Simulation summary

Compound, Space group, Theory, Sr 4d partial density of states at the Fermi level per eV per Sr atom, Zn 3d partial density of states at the Fermi level per eV per Zn atom, In 5s partial density of states at the Fermi level per eV per In atom, In 5p partial density of states at the Fermi level per eV per In atom
Sr6Zn5In, Cmmm, r2SCAN, 0.70, 0.005, 0.043, 1.10